Simulation summary

Task: estimate the vdW-DF result for Tl2AlGaS4 in I-42m (remark: without LO-TO splitting).
Answer: highest Γ-point phonon frequency 426 cm^-1

Task: estimate the PET-OMat-S+D3(BJ) (machine-learned potential) result for ordered AlAs0.25P0.75 in Amm2 (remark: without LO-TO splitting).
Answer: highest Γ-point phonon frequency 434 cm^-1

Task: estimate the EAM (force field) result for intermetallic TiPt6Pd in P4/mmm (pressure: 5 GPa) (remark: without LO-TO splitting).
Answer: highest Γ-point phonon frequency 259 cm^-1

Task: estimate the r2SCAN result for cobalt in Pm-3n (remark: without LO-TO splitting).
Answer: highest Γ-point phonon frequency 379 cm^-1

Q: What does r2SCAN+D4 give for SrHOI in P63mc (remark: without LO-TO splitting)?
A: The highest Γ-point phonon frequency is 3715 cm^-1.

Q: What does MACE-MPA-0 (machine-learned potential) give for intermetallic Sc2ZnAl3 in Pmm2 (remark: without LO-TO splitting)?
A: The highest Γ-point phonon frequency is 376 cm^-1.

Task: estimate the PBEsol result for the barium calcium oxide BaCa2O3 in Immm (remark: without LO-TO splitting).
Answer: highest Γ-point phonon frequency 391 cm^-1

Task: estimate the PET-MAD-S 1.6+D3(BJ) (machine-learned potential) result for ordered Sn0.75Ge0.25O2 in P-4m2 (pressure: 2.5 GPa) (remark: without LO-TO splitting).
Answer: highest Γ-point phonon frequency 815 cm^-1